gas-phase reaction CH3CH2OH + Si(OH)(OSiH3)3 → H2O + Si(OSiH3)3(OCH2CH3), second reactant: a molecular model of a lone silanol; surface modeled: silica by ωB97X-D3(BJ) -> distance between the H and O atoms of the reacting bond in the first reactant 0.96 Å, Mayer bond order (MBO) of the reactive H–O bond in the first reactant 0.98, internuclear distance of the reacting Si–O bond in the second reactant 1.63 Å, Si-O Mayer BO (reacting bond, reactant 2) 1.34, Si Hirshfeld charge (reaction site, second reactant) 0.61 e
isolated Cr⁰–Se⁰ atom pair, zero of energy at infinitely separated atoms, lowest electronic state obtained by scalar-relativistic MP2 (remark: not checked against measurements; less sure, as one determinant describes the pair poorly) -> interaction potential at an internuclear distance of 2 Å -1.793 eV
electron-induced loss of a singly charged chlorine cation from gas-phase HfCl2I leaving neutral HfClI and 2 free electrons by B2GP-PLYP-D3(BJ)//ωB97X-D3(BJ) (remark: not checked against measurements) -> thermodynamic threshold energy at 0 K 18.10 eV
parallel bilayer of GaSe-type AlS on H-MoTe2 with its upper layer shifted 5/12 of the cell's long diagonal from AbA AbbA stacking, sites lettered from the bottom, anions in capitals, strained to a common lattice, AbA BccB is at 1/3 by r²SCAN+rVV10 (remark: not checked against measurements) -> energy relative to AbA BccB stacking 8.37 meV per unit cell, distance from the top atomic plane of the lower layer to the bottom atomic plane of the upper layer 3.504 Å, electrostatic potential difference (vacuum above minus vacuum below) 74.5 mV
the reaction CHCF* → CCF* + H* on Ir(111) by RPBE//rev-vdW-DF2 (remark: not checked against measurements) -> reaction energy for separately adsorbed reactants and products 0.77 eV
Ba-doped, O-deficient tetragonal HfO2 (P42/nmc) with Ba on 3.12% of cation sites and compensating vacancies on 1.56% of O sites, lattice-matched to the polar phase's (111) plane under 0% biaxial strain, own minimum-energy orientation, cation disorder from a single Hf31BaO63 SQS by r²SCAN+rVV10 (remark: the tetragonal cell is distorted, and is tetragonal only on average) -> Q_Bader(Ba), mean 1.54 e, Q_Bader(Hf), mean 2.73 e, Q_Bader(O), mean -1.37 e
H2* on Si/Ti-terminated Ti5Si3(0001) by rev-vdW-DF2 (remark: this method missed its lab check on binding energies; the program warned about an electronic state) -> harmonic Gibbs free energy of adsorption at 10 Pa and 200 °C 0.58 eV, harmonic Gibbs free energy of adsorption at 10 Pa and 300 °C 0.77 eV, harmonic Gibbs free energy of adsorption at 10 Pa and 400 °C 0.95 eV
N-covered Cu(111) at a coverage of 6.1 N atoms/nm², starting from the clean surface, reaction NH3(g) → N(surface) + 3/2 H2(g), 0.66 nm² supercell by RPBE//r²SCAN+rVV10 (remark: r2SCAN+rVV10 missed its lab check; a rebuilt layer, which a real surface needn't reach) -> mean differential reaction energy over the range from zero to this coverage 2.52 eV
gas-phase silylation Ru(EtCp)(dmpd) + SiH4 → Ru(SiH3)(dmpd) + EtCpH, EtCpH: 1-ethylcyclopentadiene, dmpd: 2,4-dimethylpentadienyl by transition-state theory with Eckart tunneling on r²SCAN-D4//ωB97X-D3(BJ) (remark: not checked against measurements; in ωB97M-V at 300 °C it's limited by the products' separation, so only an upper bound; part of the path wasn't followed, so the barrier may be higher) -> log10 k at 100 °C (high-pressure limit, k in cm³ molecule⁻¹ s⁻¹) -41.4, log10 k at 200 °C (high-pressure limit, k in cm³ molecule⁻¹ s⁻¹) -33.9, log10 k at 300 °C (high-pressure limit, k in cm³ molecule⁻¹ s⁻¹) -29.0, log10 k at 400 °C (high-pressure limit, k in cm³ molecule⁻¹ s⁻¹) -25.5
Mg-W co-doped m-Hf0.5Zr0.5O2 (P21/c), 3.12 cat% Mg and 3.12 cat% W, relaxed lattice parameters and positions (zero stress), one Hf15Zr15MgWO64 SQS, no configurational averaging by r²SCAN+rVV10 -> one third of the trace of the static dielectric tensor at fixed strain 19.0, lowest principal low-frequency permittivity at constant strain, electronic plus ionic 15.5, second-largest principal static permittivity at constant strain 20.0, greatest principal value of the static relative permittivity tensor at zero strain change 21.6
O vacancy (V_O) in an MIM stack of amorphous ZrO2 with Pt(111) electrodes, site in the amorphous ZrO2 film with 3 Zr bonds, 3.9 Å from the electrode's outermost plane at interface 1, 9.9×10¹³ cm⁻² by r2SCAN (remark: one site in one model; includes another atom's leaving its site; includes a wider rearrangement of the stack; not checked against measurements) -> E^f at E_F of the metal electrode, vs. O2 molecules 2.31 eV, E_scav(O), this site → interstitial in the electrode interior (negative = exothermic) 3.21 eV, segregation energy of this site's O to the nearer interface (negative = segregation favored) 0.79 eV
adsorbate-free W(110), Al atom (in C2H6Al; bonded to 2 C, and to 4 W of the surface) of the adsorbed product of the step AlMe3 → AlMe2* + Me*, adsorbed at a surface density of 0.88 × 10¹⁴ per cm² by RPBE ΔSCF on r²SCAN+rVV10 geometries (remark: not checked against measurements; the product may have lower forms) -> core-level Al 2p3/2 binding-energy shift (relative to Al bonded to 3 C in gaseous AlMe3, after adding the adsorbate-free surface's work function) -2.35 eV
SiI4 on an a-Al2O3 surface with an OH density of 7.2 nm⁻², not dissociated, surface concentration 0.90E14 cm-2 by RPBE-D3//r²SCAN+rVV10 (remark: not checked against measurements; one small patch, and a learned potential made the glass; the surface is metastable, as it has a lower form; at best metastable, as a reacted form is lower in r2SCAN+rVV10) -> ΔE_ads (negative means binding) -0.66 eV
the third transition state in the aqueous cleavage of the Si-N bond of Si(OSiH3)2(NH2)-NHSiH3 (a cluster model of silicon oxynitride) by HF, 3 further explicit waters, etchant at 1 mol/L, associative path; at this point: 2 H transfers by ωB97M-V/SMD//B3LYP-D4 -> Wiberg bond index of the Si–N bond to the leaving group 0.55, q_IAO(central Si) 1.80 e, IAO atomic charge on the departing N atom -1.04 e
aqueous [Ni(NH3)4(H2O)2]²⁺, octahedral, triplet by B3LYP-D4/C-PCM with no outer waters -> d(O–H) of the most positively charged hydrogen 0.971 Å, zero-point vibrational energy (ZPVE) 529.1 kJ mol⁻¹, number of atoms coordinated to Ni 6
gas-phase reaction ZnCl2(NCMe) → ZnCl2 + MeCN, NCMe: acetonitrile by ωB97M-V//PBE0-D3(BJ) (remark: not checked against measurements) -> bond-breaking enthalpy at 298 K 56.5 kJ mol⁻¹, ΔG_rxn at 298 K and 1 bar 29 kJ mol⁻¹, ΔG_rxn at 500 K and 1 bar 8 kJ mol⁻¹, ΔG_rxn at 700 K and 1 bar -13 kJ mol⁻¹